Within MACE-MPA-0 (machine-learned potential), WFe<sub>3</sub> (P4/mmm) is found to have a bulk modulus of 198 GPa. Pb<sub>7</sub>SnS<sub>8</sub> (Fm-3m) was studied in MACE-MPA-0 (machine-learned potential), where its bulk modulus equals 50 GPa. Hf3S5Te (P31m) was studied in r2SCAN+D3(BJ), where its bulk modulus equals 33 GPa. Within optPBE-vdW, cobalt metaphosphate (P-31m) (remark: not the ground state) is found to have a bulk modulus of 185 GPa.